DFT results

monoclinic HfO2 (P21/c), complex of a fluorine-on-oxygen substitution and a silicon-on-hafnium substitution, in its lowest form at each charge / DD-r²SCAN (remark: not checked against measurements) / trap level Et − Ev (0/+): 5.19 eV / pressure coefficient of the (+1/0) charge transition level with respect to the valence band edge: 33 meV/GPa / d(EC − ET)/dp, +1/0 level: -25 meV/GPa